{"formula": "TlYTe2", "sg": "R-3m", "xc": "r²SCAN+rVV10", "formation enthalpy [eV/atom]": -1.24}
{"formula": "Ga3Mg4Sr", "sg": "P4/mmm", "xc": "DFT (PBEsol)", "formation enthalpy [eV/atom]": -0.26}
{"formula": "Cu4Pr2CaP4", "sg": "P-3m1", "xc": "r2SCAN meta-GGA", "formation enthalpy [eV/atom]": -0.96}
{"formula": "CsH2PO4", "sg": "P21", "xc": "r2SCAN meta-GGA", "formation enthalpy [eV/atom]": -1.96, "experimental value": "CsH2PO4 (P21/m): formation enthalpy -374 kcal/mol (298 K)"}
{"formula": "VNbS4Br4", "sg": "C2", "xc": "r²SCAN+rVV10", "formation enthalpy [eV/atom]": -0.90}
{"formula": "monoclinic ScOF", "sg": "P2_1/c", "xc": "r2SCAN meta-GGA", "formation enthalpy [eV/atom]": -4.08}
{"formula": "Al5AsO9", "sg": "Cmc21", "xc": "r2SCAN meta-GGA", "formation enthalpy [eV/atom]": -2.95}
{"formula": "Al3IrSr", "sg": "I4mm", "xc": "r2SCAN meta-GGA", "formation enthalpy [eV/atom]": -0.55}
{"formula": "double perovskite WMgSr2O6", "sg": "I4/m", "xc": "r2SCAN meta-GGA", "formation enthalpy [eV/atom]": -3.02}
{"formula": "LiBaAu", "sg": "P-6m2", "xc": "DFT (PBE)", "formation enthalpy [eV/atom]": -0.54}
{"formula": "Zr4CN3", "sg": "P4/mmm", "xc": "r2SCAN meta-GGA", "formation enthalpy [eV/atom]": -1.73}
{"formula": "CdSiN2", "sg": "I-42d", "xc": "HSE06 hybrid DFT", "formation enthalpy [eV/atom]": -0.60}
{"formula": "HgCa3O4", "sg": "C2/m", "xc": "r²SCAN+rVV10", "formation enthalpy [eV/atom]": -2.61}
{"formula": "CuLuBa2O4", "sg": "P4/mmm", "xc": "r2SCAN meta-GGA", "formation enthalpy [eV/atom]": -2.74}
{"formula": "KGeSiH", "sg": "P3m1", "xc": "r2SCAN meta-GGA", "formation enthalpy [eV/atom]": -0.19}
{"formula": "Al3B4N", "sg": "R3m", "xc": "r2SCAN meta-GGA", "formation enthalpy [eV/atom]": -0.29}
{"formula": "RbSbClF5", "sg": "Cmcm", "xc": "r2SCAN meta-GGA", "formation enthalpy [eV/atom]": -2.53}
{"formula": "NaThH4", "sg": "P4/mmm", "xc": "r2SCAN meta-GGA", "formation enthalpy [eV/atom]": -0.39}
{"formula": "CoLaBN", "sg": "P4/nmm", "xc": "r²SCAN+rVV10", "formation enthalpy [eV/atom]": -1.01}
{"formula": "ScTh2B6C3", "sg": "P6/mmm", "xc": "r2SCAN meta-GGA", "formation enthalpy [eV/atom]": -0.67}
{"formula": "CsLaZnTe3", "sg": "Cmcm", "xc": "r²SCAN+rVV10", "formation enthalpy [eV/atom]": -1.35}
{"formula": "SrSb2O2S2", "sg": "C2/m", "xc": "r²SCAN+rVV10", "formation enthalpy [eV/atom]": -1.41}
{"formula": "V6CoGa4", "sg": "P4/mmm", "xc": "DFT-LDA", "formation enthalpy [eV/atom]": -0.18}
{"formula": "NaBaSb", "sg": "Pnma", "xc": "r²SCAN+rVV10", "formation enthalpy [eV/atom]": -1.06}